First-principles data

formula  space group  method  calculated least direct gap by G0W0 with spin-orbit coupling [eV]  calculated excess of the least direct gap over the band gap by G0W0 with spin-orbit coupling [eV]
ordered InSe0.75S0.25  #160  G0W0 from r2SCAN (with r2SCAN's spin-orbit coupling added)  1.50  0.00